When the (101̄0) CaCu₂Al surface (space group P6₃/mmc, hexagonal) (10.9 Å thick film) is calculated with N12 (remark: doubtful), the electronic DOS in a window of about ±0.2 eV centered on the Fermi energy is 0.456 states/eV per atom.